Calculated properties

## tetragonal BaMg2P2 (I4/mmm, No. 139)
PET-MAD-S 1.6 (machine-learned potential) results
formation energy from the elements: -1.11 eV atom⁻¹